RuTiK₂O₆ (space group Fm3̄m), neutral Bᵢ center, periodic cell with 40 atoms; r²SCAN; maximum atomic displacement in the host lattice 0.698 Å
Zr3Ir2PdAl3 (space group P-62m), (10-10) surface, 12.3 Å film; r²SCAN; surface energy σ 2.27 J/m^2
body-centered tetragonal protactinium, Zr_Pa center, 1 out of 32; r2SCAN+rVV10 (remark: doubtful: it includes the strain energy of another functional's geometry); ΔE_sub 0.30 eV
copper metasilicate (space group Pmma), vanadium-for-copper substitution, 12.5% V doping; r2SCAN+D3(BJ) (remark: not the ground state); M_tot per cell 8.001 Bohr magnetons; max. atomic spin moment m_s 1.599 Bohr magnetons
(100)-oriented AlZn₂CaSi surface (space group I4̄m2), 8.0 Å thick film; r²SCAN; surface energy σ 0.95 J/m^2
stannite HgCu₂SiTe₄ (space group I4̄2m), Ge_Si center, 1 out of 5; GGA-PBEsol; calculated gap between the highest occupied and lowest unoccupied levels 0.000 eV
ordered In₀.₂₅Ga₀.₇₅P₀.₇₅Sb₀.₂₅ (space group Pm), neutral Ga_In center, periodic cell with 32 atoms; r²SCAN; average outward displacement of the defect's nearest neighbors -0.134 Å; maximum atomic displacement in the host lattice 0.146 Å
Co8Au (space group I4/mmm), (001) surface, 7.1 Å film; r²SCAN; total magnetic moment per atom 1.69 μB per atom